Simulation summary

H_i near the m-ZrO2(001)/a-SiO2 interface, site in a-SiO2 at 1.5 Å from interface no. 1, bound to 1 O in the +1 state and to 1 Si in the -1 state by DFT (r2SCAN) (remark: one site in one model; shallow levels aren't counted; includes a wider rearrangement of the stack; its depth differs with its charge) -> stable charge with the Fermi level at the VBM of monoclinic ZrO2 1 e, stable charge with the Fermi level at the CBM of monoclinic ZrO2 -1 e